At the PBEsol level, a neutral V-on-Si antisite (next to 2 Hf, 2 Si and 4 Ti) in HfTi2VSi8 (P1) (36-atom cell, from the pure elements) shows a formation energy of 1.2 eV.